Computed values

Pd5Cu2Sb (space group I4/mmm), (100) surface, 6.1 Å film | r²SCAN+SOC (remark: doubtful: it includes the strain energy of another functional's geometry) | surface energy γ: 1.48 J m-2
Pd2Au intermetallic (space group C2/c), (001) slab, 6.9 Å film | GGA-PBEsol | surface energy γ: 1.37 J m-2